crystal, system, functional, remark, result
a-InGaZnO (In:Ga:Zn = 1:2:1), "Ga atom (bonded to 4 O; 3.50 Å from the defect) at an O vacancy holding one H (charge -1; as H on metal; the missing O was bonded to 1 In, 1 Ga and 1 Zn; nearest metals In at 1.6 Å, Zn at 1.9 Å, Ga at 2.1 Å, Ga at 3.1 Å and Ga at 3.3 Å)", HSE06 on r2SCAN geometries, "such values missed their lab check; a learned potential made the glass; it may ionize in a larger cell; metals trap two of the electrons, and in HSE06 such forms are almost never as stable as charge +1; includes a lasting rearrangement of the glass; the sign means little, as η is near 1", quadrupole interaction constant C_Q of the ⁷¹Ga nucleus 14.2 MHz
amorphous gallium-zinc oxide (2:1 Ga:Zn), "Ga atom (bonded to 5 O at 1.87 to 2.14 Å), sample 5, generated by quenching, no defect introduced", LAK on r2SCAN geometries, such values missed their lab check; a learned potential made the glass, quadrupole interaction constant C_Q of the ⁷¹Ga nucleus 13.1 MHz
amorphous InGaZnO4 of low density (5.24 g/cm³), "Ga atom (bonded to 5 O; 3.85 Å from the defect) at an O vacancy with one H 2.6 Å away (charge -1; as H on metal; the missing O was bonded to 2 In and 2 Zn; the metals nearest to the vacant site are In at 1.6 Å, In at 2.0 Å, Zn at 2.2 Å, Zn at 2.3 Å and Ga at 3.4 Å)", r²SCAN, "such values missed their lab check; a learned potential made the glass; metals trap two of the electrons, and in HSE06 such forms are almost never as stable as charge +1", quadrupole interaction constant C_Q of the ⁷¹Ga nucleus -16.8 MHz; quadrupole asymmetry parameter η 0.63
amorphous indium-gallium oxide (1:2 In:Ga), "Ga atom (bonded to 5 O; 3.76 Å from the defect) at an O vacancy (charge +2; the missing O was bonded to 3 Ga; nearest metals Ga at 1.9 Å, Ga at 2.2 Å, Ga at 2.6 Å, In at 2.8 Å and Ga at 3.1 Å)", HSE06 on r2SCAN geometries, such values missed their lab check; a learned potential made the glass; includes a lasting rearrangement of the glass, quadrupole interaction constant C_Q of the ⁷¹Ga nucleus -16.9 MHz
amorphous indium-gallium oxide (1:5 In:Ga), "Ga atom (bonded to 5 O; 2.40 Å from the defect) at an O vacancy holding two H (charge +2; as one H on metal and a hydroxyl; the missing O was bonded to 3 Ga; nearest metals Ga at 1.9 Å, Ga at 1.9 Å, Ga at 3.1 Å, Ga at 3.8 Å and Ga at 3.9 Å)", HSE06 on r2SCAN geometries, such values missed their lab check; a learned potential made the glass, quadrupole interaction constant C_Q of the ⁷¹Ga nucleus -20.6 MHz
amorphous Ga-Zn oxide (Ga:Zn = 1:2), "Ga atom (bonded to 4 O; 2.70 Å from the defect) at interstitial H (charge -1; as H on metal; nearest metals Zn at 1.7 Å, Ga at 1.7 Å, Ga at 2.7 Å, Zn at 2.8 Å and Zn at 3.1 Å)", r²SCAN, such values missed their lab check; a learned potential made the glass; usually not the lowest form at this charge, quadrupole interaction constant C_Q of the ⁷¹Ga nucleus 15.4 MHz; quadrupole asymmetry parameter η 0.62
amorphous-phase Ga₂O₃, "Ga atom (bonded to 4 O; 2.43 Å from the defect) at an O vacancy holding two H (charge +2; as one H on metal and a hydroxyl; the missing O was bonded to 3 Ga; nearest metals Ga at 1.8 Å, Ga at 1.9 Å, Ga at 2.3 Å, Ga at 3.0 Å and Ga at 3.7 Å)", LAK on r2SCAN geometries, such values missed their lab check; a learned potential made the glass, quadrupole interaction constant C_Q of the ⁷¹Ga nucleus -19.9 MHz
amorphous In-Ga-Zn oxide (In:Ga:Zn = 2:1:2), "Ga atom (bonded to 4 O; to 5 O without the defect; 3.35 Å from the defect) at an O vacancy with one H 3.2 Å away (charge -1; as H on metal; the missing O was bonded to 1 In, 1 Ga and 2 Zn; the metals nearest to the vacant site are Ga at 1.5 Å, In at 1.9 Å, Zn at 2.2 Å, In at 3.0 Å and In at 3.6 Å)", HSE06 on r2SCAN geometries, "such values missed their lab check; a learned potential made the glass; metals trap two of the electrons, and in HSE06 such forms are almost never as stable as charge +1", quadrupole interaction constant C_Q of the ⁷¹Ga nucleus -21.1 MHz
amorphous In-Ga-Zn oxide (In:Ga:Zn = 1:1:4), "Ga atom (bonded to 4 O at 1.81 to 1.85 Å), defect-free, quenched sample 6", r2SCAN with semicore states, such values missed their lab check; a learned potential made the glass, quadrupole interaction constant C_Q of the ⁷¹Ga nucleus 16.1 MHz
amorphous gallium-zinc oxide (1:5 Ga:Zn), "Ga atom (bonded to 4 O; 3.04 Å from the defect) at an O vacancy holding one H (charge +1; as H on metal; the missing O was bonded to 1 Ga and 3 Zn; nearest metals Zn at 1.7 Å, Zn at 2.1 Å, Zn at 2.2 Å, Ga at 3.0 Å and Zn at 3.4 Å)", HSE06 on r2SCAN geometries, such values missed their lab check; a learned potential made the glass, quadrupole interaction constant C_Q of the ⁷¹Ga nucleus 25.7 MHz
amorphous gallium-zinc oxide (5:1 Ga:Zn), "Ga atom (bonded to 4 O; 3.26 Å from the defect) at an O vacancy (charge 0; the missing O was bonded to 3 Ga; nearest metals Ga at 1.4 Å, Ga at 1.6 Å, Ga at 2.6 Å, Ga at 3.3 Å and Ga at 3.3 Å)", LAK on r2SCAN geometries, such values missed their lab check; a learned potential made the glass; includes a lasting rearrangement of the glass, quadrupole interaction constant C_Q of the ⁷¹Ga nucleus 25.4 MHz
a-InGaZnO (In:Ga:Zn = 3:2:1), "Ga atom (bonded to 4 O at 1.79 to 1.93 Å), sample 4, generated by quenching, no defect introduced", LAK on r2SCAN geometries, such values missed their lab check; a learned potential made the glass, quadrupole interaction constant C_Q of the ⁷¹Ga nucleus 22.6 MHz
amorphous In-Ga oxide (In:Ga = 2:1), "Ga atom (neighbours O at 1.89, 1.89, 1.90 and 2.16 Å; H at 1.69 Å; nearest metal Ga at 3.09 Å; 1.69 Å from the defect) at interstitial H (charge -1; as H on metal; nearest metals Ga at 1.7 Å, In at 2.2 Å, In at 2.8 Å, Ga at 2.9 Å and Ga at 3.1 Å)", HSE06 on r2SCAN geometries, such values missed their lab check; a learned potential made the glass; the structure isn't a minimum in HSE06; usually not the lowest form at this charge, quadrupole interaction constant C_Q of the ⁷¹Ga nucleus -7.8 MHz; quadrupole asymmetry parameter η 0.79
a-InGaZnO (In:Ga:Zn = 2:1:3), "Ga atom (bonded to 4 O; 3.46 Å from the defect) at interstitial H (charge -1; as a hydroxyl; nearest metals Zn at 2.3 Å, Zn at 2.3 Å, Zn at 2.5 Å, Zn at 2.6 Å and Zn at 2.8 Å)", HSE06 on r2SCAN geometries, "such values missed their lab check; a learned potential made the glass; metals trap two of the electrons, and in HSE06 such forms are almost never as stable as charge +1; includes a lasting rearrangement of the glass", quadrupole interaction constant C_Q of the ⁷¹Ga nucleus 7.7 MHz
amorphous In-Ga-Zn oxide (In:Ga:Zn = 2:3:1), "Ga atom (bonded to 4 O at 1.80 to 1.92 Å) (the higher in coupling of 2 such), defect-free, quenched sample 3", r2SCAN with semicore states, such values missed their lab check; a learned potential made the glass, quadrupole interaction constant C_Q of the ⁷¹Ga nucleus 24.4 MHz
a-InGaZnO (In:Ga:Zn = 3:1:1), "Ga atom (bonded to 4 O at 1.82 to 2.00 Å), sample 5, generated by quenching, no defect introduced", LAK on r2SCAN geometries, such values missed their lab check; a learned potential made the glass, quadrupole interaction constant C_Q of the ⁷¹Ga nucleus 24.4 MHz
amorphous Ga-Zn oxide (Ga:Zn = 1:1), "Ga atom (bonded to 5 O at 1.81 to 2.07 Å), defect-free, quenched sample 4", r2SCAN with semicore states, such values missed their lab check; a learned potential made the glass, quadrupole interaction constant C_Q of the ⁷¹Ga nucleus -18.8 MHz
amorphous In-Ga-Zn oxide (In:Ga:Zn = 1:4:1), "Ga atom (bonded to 4 O; 3.81 Å from the defect) at an O vacancy with one H 3.1 Å away (charge -1; as H on metal; the missing O was bonded to 3 Ga; the metals nearest to the vacant site are Ga at 1.6 Å, Ga at 2.3 Å, Ga at 2.6 Å, Ga at 3.0 Å and Zn at 3.2 Å)", HSE06 on r2SCAN geometries, "such values missed their lab check; a learned potential made the glass; it may ionize in a larger cell; metals trap two of the electrons, and in HSE06 such forms are almost never as stable as charge +1; includes a lasting rearrangement of the glass", quadrupole interaction constant C_Q of the ⁷¹Ga nucleus 37.1 MHz
a-InGaZnO (In:Ga:Zn = 1:1:2), "Ga atom (bonded to 4 O; 3.98 Å from the defect) at an O vacancy holding one H (charge +1; as H on metal; the missing O was bonded to 1 In and 2 Zn; nearest metals Zn at 1.9 Å, Zn at 1.9 Å, In at 2.8 Å, Ga at 3.2 Å and Ga at 3.4 Å)", HSE06 on r2SCAN geometries, such values missed their lab check; a learned potential made the glass, quadrupole interaction constant C_Q of the ⁷¹Ga nucleus 12.5 MHz
a-InGaZnO (In:Ga:Zn = 1:3:2), "Ga atom (neighbours O at 1.86, 1.87 and 1.89 Å; H at 1.53 Å; nearest metal Zn at 2.86 Å; 1.53 Å from the defect) at an O vacancy holding one H (charge -1; as H on metal; the missing O was bonded to 2 Ga and 1 Zn; nearest metals Ga at 1.6 Å, Zn at 1.7 Å, Ga at 1.9 Å, Ga at 2.9 Å and Zn at 3.4 Å)", LAK on r2SCAN geometries, "such values missed their lab check; a learned potential made the glass; it may ionize in a larger cell; metals trap two of the electrons, and in HSE06 such forms are almost never as stable as charge +1", quadrupole interaction constant C_Q of the ⁷¹Ga nucleus -31.9 MHz; quadrupole asymmetry parameter η 0.51
amorphous In-Ga oxide (In:Ga = 3:1), "Ga atom (bonded to 4 O; 3.70 Å from the defect) at an O vacancy holding two H (charge +2; as one H on metal and a hydroxyl; the missing O was bonded to 2 In and 2 Ga; nearest metals Ga at 1.8 Å, In at 2.4 Å, Ga at 2.4 Å, In at 2.4 Å and Ga at 3.4 Å)", HSE06 on r2SCAN geometries, such values missed their lab check; a learned potential made the glass, quadrupole interaction constant C_Q of the ⁷¹Ga nucleus -12.9 MHz
a-InGaZnO (In:Ga:Zn = 2:1:1), "Ga atom (with a share of the trapped electrons; neighbours O at 1.85, 1.89 and 2.00 Å; nearest metal Ga at 2.56 Å; 1.57 Å from the defect) at an O vacancy (charge 0; the missing O was bonded to 1 In, 2 Ga and 1 Zn; nearest metals Ga at 1.6 Å, Ga at 1.6 Å, In at 2.2 Å, Zn at 2.4 Å and In at 3.7 Å)", r²SCAN, such values missed their lab check; a learned potential made the glass, quadrupole interaction constant C_Q of the ⁷¹Ga nucleus -19.2 MHz; quadrupole asymmetry parameter η 0.86
amorphous indium-gallium oxide (1:1 In:Ga), "Ga atom (bonded to 4 O; 2.36 Å from the defect) at interstitial H (charge -1; as a hydroxyl; nearest metals Ga at 2.4 Å, In at 2.7 Å, In at 2.8 Å, Ga at 3.0 Å and Ga at 3.1 Å)", r²SCAN, "such values missed their lab check; a learned potential made the glass; it may ionize in a larger cell; metals trap two of the electrons, and in HSE06 such forms are almost never as stable as charge +1", quadrupole interaction constant C_Q of the ⁷¹Ga nucleus 26.1 MHz; quadrupole asymmetry parameter η 0.43